FeSbTe (space group P21/c) was studied in r2SCAN, where its formation energy equals 0.0 eV/atom.
CdZn₂TeO₆ (space group R3) was studied in r2SCAN, where its magnetic moment equals 0.0 μB/atom.
La(CN₂)Cl (space group P2₁/m) was studied in r2SCAN, where its density equals 4.43 g/cm³, its energy above competing phases equals -48 meV/atom and its cohesive energy equals 5.95 eV/atom.
Within linear response in PBEsol, RbHg₂ (space group Imma) is found to have an electron-phonon coupling λ of 0.70.
LiBeBr₃ (space group C2/m) was studied in r²SCAN+rVV10, where its density equals 3.77 g/cm³, its energy above competing phases equals 34 meV/atom and its cohesive energy equals 3.34 eV/atom.
Cu₂As (space group P4/nmm) was studied in r2SCAN, where its density equals 8.00 g/cm³, its energy above competing phases equals 16 meV/atom, its cohesive energy equals 3.54 eV/atom and its states at Fermi level equals 0.32 per eV per atom.
double perovskite Cs₂CuSbCl₆ was studied in r²SCAN+rVV10 with independent particles and HSE06's gap, at 589 nm, where its birefringence at 589 nm, if that lies below the direct gap equals 0.000 and its refractive index at 589 nm, if that lies below the direct gap equals 2.52.
Within r2SCAN, Fe3Al2Ge3 (space group P-1) is found to have a largest atomic moment of 1.54 μB, a magnetisation of 0.00 T, a size of the spin polarisation at Fermi level of 0.0 % and a lead of parallel spins over the best other order of -44.3 meV per magnetic atom.
Al₄CO₄ (space group Cmc2₁) was studied in a calculation of effective masses (r²SCAN on HSE06's structure, without spin-orbit coupling), where its distance from the holes' edge to the other spin's equals 0.00 eV.
Within PBEsol, BaMg2Cd2 (space group I4/mmm) (wavelength: 300, thickness: 10) is found to have a least plasma energy over polarisations of 4.90 eV, a reflectance at 300 nm of 59 %, a plasmonic quality −ε1/ε2 at 300 nm of 1.15, a lightness L* of 85, a redness a* of -1 and a yellowness b* of 8.
Within PBEsol, KTh₂N₃ (space group Immm) is found to have an electronic permittivity of 7.63, a lowest optical vibration at Γ of -156 cm⁻¹ and a highest vibration at Γ, with the longitudinal shift of 563 cm⁻¹.
Within r²SCAN, from the optical spectrum, CaPdSb (space group F4̄3m) is found to have a plasma energy of the free electrons of 4.68 eV.